First-principles data

Calculations on Al$_{3}$Ag in P4/mmm, no. 123 with EAM (force field) (remark: without LO-TO splitting) yield a highest zone-center phonon frequency of 280 cm⁻¹.